Computed values

- indium telluride (In2Te) [R-3m], under 8 GPa pressure: PBEsol (remark: without LO-TO splitting) highest-frequency Γ mode without LO–TO splitting 163 cm^-1
- calcium silver tin selenide (CaAg2SnSe4) [I-4]: r2SCAN E_f -0.7 eV/atom